Computed values

ordered W0.5Mo0.5O3 in Pmc21 by rVV10 -> electron effective mass 0.87 m_0
SrPbTi2O6 in P4/mmm by r2SCAN meta-GGA (remark: doubtful) -> electron effective mass 0.67 m_0